cubic intermetallic Mn₂CoSn (F4̄3m) | PBEsol+DMFT | largest persistent d-electron local moment in the paramagnet: 3.564 Bohr magnetons | largest equal-time local magnetic moment of any d shell: 3.713 Bohr magnetons
MnCo5Ga2 (I4/mmm), -2% biaxial strain in the (110) plane | PBEsol+DMFT | largest persistent d-electron local moment in the paramagnet: 3.219 Bohr magnetons | largest equal-time local magnetic moment of any d shell: 3.455 Bohr magnetons
orthorhombic intermetallic MnFe₃CoNi₃ (Imm2) | PBEsol+DMFT | largest persistent d-electron local moment in the paramagnet: 2.469 Bohr magnetons | largest equal-time local magnetic moment of any d shell: 2.983 Bohr magnetons
VCrPt6 (P-6m2) | PBEsol+DMFT | largest persistent d-electron local moment in the paramagnet: 3.514 Bohr magnetons | largest equal-time local magnetic moment of any d shell: 3.767 Bohr magnetons
tetragonal intermetallic Co₄Ga (I4/m), biaxially strained by -2.4% in the (001) plane | PBEsol+DMFT | largest persistent d-electron local moment in the paramagnet: 0.549 Bohr magnetons | largest equal-time local magnetic moment of any d shell: 1.520 Bohr magnetons | quasiparticle mass renormalisation: 1.924
monoclinic Li₃RhH₆ (lithium rhodium hydride) (C2/m) | PBEsol+DMFT | largest persistent d-electron local moment in the paramagnet: 0.000 Bohr magnetons | largest equal-time local magnetic moment of any d shell: 1.052 Bohr magnetons
TiCu2Al (Pm-3m) | PBEsol+DMFT | largest persistent d-electron local moment in the paramagnet: 0.877 Bohr magnetons | largest equal-time local magnetic moment of any d shell: 1.801 Bohr magnetons | quasiparticle mass renormalisation: 1.527
cubic intermetallic ScMnNi₄ (F4̄3m) | PBEsol+DMFT | largest persistent d-electron local moment in the paramagnet: 3.789 Bohr magnetons | largest equal-time local magnetic moment of any d shell: 3.895 Bohr magnetons